Cu2CdGeSe2S2 (C2), V on Ge's site by the study of a defect (r2SCAN, against HSE06's band edges) → E_form (mid-gap Fermi level, growth conditions favoring the defect) 1.13 eV
Al2GeTe (I-42d), Be on Al's site by the study of a defect (r2SCAN, against HSE06's band edges) → E_form (mid-gap Fermi level, growth conditions favoring the defect) 0.73 eV
rock-salt CaO, point defect O(i) by the study of a defect (r2SCAN, against HSE06's band edges) → E_form (mid-gap Fermi level, growth conditions favoring the defect) 2.50 eV, ΔE_f of the interstitial (E_F at mid-gap, μ of the pure element) 1.40 eV
Pb4Zr3TiO12 (I4mm), interstitial O by the study of a defect (r2SCAN, against HSE06's band edges) → E_form (mid-gap Fermi level, growth conditions favoring the defect) 1.13 eV, ΔE_f of the interstitial (E_F at mid-gap, μ of the pure element) 0.03 eV
ZnGaPS (R3m), Si on P's site by the study of a defect (r2SCAN, against HSE06's band edges, with one trapped carrier's self-interaction removed) → E_form (mid-gap Fermi level, growth conditions favoring the defect) 0.65 eV
monoclinic Ag2HgSiTe2Se2 (C2), point defect O(i) by the study of a defect (r2SCAN+rVV10, against HSE06's band edges) → E_form (mid-gap Fermi level, growth conditions favoring the defect) 1.91 eV, ΔE_f of the interstitial (E_F at mid-gap, μ of the pure element) -2.16 eV
monoclinic Cu2SiS3 (Cc), B on Si's site by the study of a defect (r2SCAN, against HSE06's band edges) → E_form (mid-gap Fermi level, growth conditions favoring the defect) 0.44 eV
2H-SiC, point defect Fe(Si) by the study of a defect (r2SCAN, against HSE06's band edges) → E_form (mid-gap Fermi level, growth conditions favoring the defect) 3.03 eV
hexagonal ScGaO3 (P63cm), point defect Ta(Sc) by the study of a defect (r2SCAN, against HSE06's band edges, with one trapped carrier's self-interaction removed) → E_form (mid-gap Fermi level, growth conditions favoring the defect) -1.36 eV
zinc-blende BP (F-43m), point defect Ge(P) by the study of a defect (r2SCAN, against HSE06's band edges) → E_form (mid-gap Fermi level, growth conditions favoring the defect) 1.32 eV
tetragonal BeGeSb2 (I-42d), point defect Cu(i) by the study of a defect (r2SCAN+rVV10, against HSE06's band edges) → E_form (mid-gap Fermi level, growth conditions favoring the defect) 1.89 eV, ΔE_f of the interstitial (E_F at mid-gap, μ of the pure element) 1.43 eV
monoclinic Cd2Zn2TeSe3 (C2), point defect Li(Zn) by the study of a defect (r2SCAN+rVV10, against HSE06's band edges) → E_form (mid-gap Fermi level, growth conditions favoring the defect) 0.29 eV, E_form (lowest-energy defect site, midgap E_F, growth conditions favouring the defect) 0.29 eV